Calculated properties

a rocksalt lead monoselenide(001) slab in No. 225 (d_slab = 12.2 Å) was studied in PBEsol, where its ⟨d_NN⟩ equals 2.864 Å, its geometric slab thickness excluding atomic radii equals 9.044 Å and its minimum nearest-neighbour distance equals 2.850 Å.

Within r2SCAN, a TiCoBi(110) slab in No. 216 (d_slab = 6.3 Å) is found to have a ⟨d_NN⟩ of 2.484 Å, a geometric slab thickness excluding atomic radii of 4.783 Å and a minimum nearest-neighbour distance of 2.304 Å.

The (010) surface of La4S5O in Cm (4.3 Å film) was studied in PBE, where its ⟨d_NN⟩ equals 2.574 Å, its geometric slab thickness excluding atomic radii equals 3.851 Å and its minimum nearest-neighbour distance equals 2.193 Å.

The (001) facet of cadmium hafnate (CdHfO₃) in No. 12 (d_slab = 21.2 Å) was studied in PBE, where its ⟨d_NN⟩ equals 2.070 Å, its geometric slab thickness excluding atomic radii equals 18.74 Å and its minimum nearest-neighbour distance equals 1.897 Å.

A slab model of the (110) surface of rhodium aluminide (RhAl) (thickness ≈ 8 Å, Fe substituted for the outermost Al) was studied in PBE, where its ⟨d_NN⟩ equals 2.554 Å, its z_max − z_min of the atomic positions equals 6.444 Å and its distance from a substituent to the closest unsubstituted atom of the slab equals 2.612 Å.

Within r2SCAN, a wurtzite cadmium(II) telluride(112̄0) slab in No. 186 (d_slab = 6.9 Å) is found to have a ⟨d_NN⟩ of 2.787 Å, a geometric slab thickness excluding atomic radii of 4.986 Å and a minimum nearest-neighbour distance of 2.765 Å.

Within PBE, an ordered W₀.₅Mo₀.₅N(100) slab in No. 44 (d_slab = 5.7 Å) is found to have a ⟨d_NN⟩ of 2.090 Å, a geometric slab thickness excluding atomic radii of 4.144 Å and a minimum nearest-neighbour distance of 2.053 Å.

Within LDA, a tetragonal strontium titanium trioxide(100) slab (d_slab = 10.9 Å) is found to have a ⟨d_NN⟩ of 1.970 Å, a geometric slab thickness excluding atomic radii of 10.13 Å and a minimum nearest-neighbour distance of 1.746 Å.